Computed values

crystal	space group	case	method	result
CaHgO₆Sn₂	No. 31	-	HSE06 with spin-orbit coupling	HSE06 direct–fundamental gap difference including SOC 0.04 eV; E_g(HSE06) − E_g(HSE06+SOC) 0.05 eV
CaCd₃O₄	No. 221	-	r2SCAN+rVV10	volume 13.0 Å3/atom
AgHgGaTe3	C2221	-	HSE06+D3	theoretical minimum direct band gap 0.91 eV; volumetric mass density 6.87 g/cm3; E_hull (compound itself excluded from the hull) 5 meV atom⁻¹
Na₂PdSe₂	No. 36	gap: own, wavelength: 589, thickness: 500	r2SCAN with independent particles and r2SCAN's gap, at long wavelengths	long-wavelength refractive index (IPA) 2.87; IPA birefringence Δn(0) in the static limit 0.855
AgAs₂NaTe₄	No. 12	-	HSE06	theoretical E_g 0.77 eV
Cl₄SeTl₆	No. 128	-	r2SCAN+rVV10	volumetric mass density 7.47 g/cm3; E_hull (compound itself excluded from the hull) 13 meV atom⁻¹; E_coh 3.00 eV atom⁻¹
ScVB4	P6/mmm	-	r2SCAN	net spin moment 0.00 μB per atom
Hg₂O₈Te₃	No. 15	-	HSE06	formation energy from the elements -0.76 eV atom⁻¹